MgSn$_5$O$_6$ (space group #99) by r2SCAN+D3(BJ) -> computed E$_g$^dir 1.650 eV
Sn$_2$CN$_4$ (space group #41) by PBEsol -> crystallographic density D$_x$ 3.850 g/cm³, average nearest-neighbor distance 1.675 Å, lattice constant a 6.216 Å, cell length b 15.11 Å, lattice parameter c 5.612 Å, mean distance between the tin site and the 4 closest atoms 2.026 Å
anatase-type SnO2 (space group I41/amd), +2% uniaxial strain along [001] by LDA (remark: without LO-TO splitting) -> ω$_{max}$(Γ) 753 cm⁻¹; vs expt.: unstrained SnO2 (rutile, P42/mnm): highest zone-centre phonon = 776 cm⁻¹ (single crystal, B2g, Raman)
MnP-type iridium monosilicide by PBEsol -> E$_{form}$ -0.7 eV/atom; vs expt.: formation enthalpy = -133.89 kJ/mol, or -0.69383 eV/atom
alpha-potassium acid fluoride, uniaxial strain ε = +0.75% along [100] by PBE -> ε(0) 7
Sc$_2$O$_2$Se (space group #139), at 15 GPa by rev-vdW-DF2 -> directionally averaged hole effective mass (harmonic mean) 0.457 m0
Bi$_2$Te$_2$S, 2D sheet by HSE06@PBE -> computed band gap 1.7 eV
TiNb$_2$TaC$_4$ (space group #10), uniaxial strain ε = +4.5% along [100] by WC -> computed band gap 0.0 eV
FeNiO$_4$, 2D sheet by PBE -> total magnetic moment per atom 0.3 μB/atom
K2CoF4 (space group I4/mmm), on the lattice of K2MnF4 by PBEsol -> average nearest-neighbor distance 2.225 Å, mean distance between the cobalt site and the 6 closest atoms 2.045 Å
NiAgCu$_2$ (space group #119), uniaxial strain ε = -1.2% along [110] by PBEsol -> DOS near E$_F$ (about ±0.2 eV) 0.472 states/eV per atom, Fermi-surface average of v$_F$ 5.842 10⁵ m/s, E(ε) − E(0) 0.928 meV per atom, uniaxial stress (tension positive) -1.948 GPa
NiAuSi4 (space group P4/mmm) by PBE -> lowest ω$_{opt}$(Γ) (< 0 if imaginary) 44.46 cm⁻¹
MgZn$_5$O$_6$ (space group #8), +1.6% (001) biaxial strain by PBE -> electron effective mass 0.18 m0
Ti$_3$CoNi$_4$Si$_4$ (space group #6) by PET-OMat-S (machine-learned potential) -> B$_0$ 172 GPa
Pb$_2$CGe (space group #156) by PBE -> mean atomic volume 26 Å^3/atom
CdSn$_4$S$_5$ (space group #139), +1.5% (001) biaxial strain by PBEsol -> out-of-plane strain ε$_⊥$ for the (001) orientation -0.346 %
PdTeSe (space group #156), +3% (0001) biaxial strain by PBE -> DOS near E$_F$ (about ±0.2 eV) 0.451 states/eV per atom
beryllium dichloride (space group #164), under uniaxial strain of +1.6% in the [1-100] direction, other dimensions fixed by GW (G₀W₀@PBE) -> computed E$_g$^dir 8.509 eV
Si$_2$CO$_6$ (space group #5), -0.5% (001) biaxial strain by PBE0@PBE -> computed band gap 9.3 eV
InCu$_2$VF$_7$ (space group #74) by PBE+U -> mean atomic volume 14 Å^3/atom
CaMg14Nb (space group P-6m2) by PET-OMAD-S (machine-learned potential) -> mean atomic volume 23 Å^3/atom
Hg$_3$SeTe$_2$ (space group #119), in the Cd$_3$SeTe$_2$ lattice by LDA -> θ$_D$ from elastic constants 133.7 K
Mn$_2$NAs (space group #187) by SevenNet-l3i5 (machine-learned potential) -> modulus of rigidity (Hill average) 31.32 GPa, VRH Young's modulus 90.56 GPa, elastic modulus C$_{11}$ 301.3 GPa, elastic modulus C$_{12}$ 273.7 GPa, elastic modulus C$_{13}$ 227.2 GPa, elastic modulus C$_{33}$ 456.8 GPa
Ca2OF2 (space group Cmmm), on the lattice of Sr2OF2 by HSE06@PBE -> computed band gap 4.5 eV